First-principles data

compound  space group  functional  max. atomic spin moment m<sub>s</sub> [Bohr magnetons]  maximum absolute site-resolved orbital moment m<sub>orb</sub> [Bohr magnetons]
BaIrCl<sub>6</sub>  R-3m, #166  r2SCAN+SOC  0.429  0.415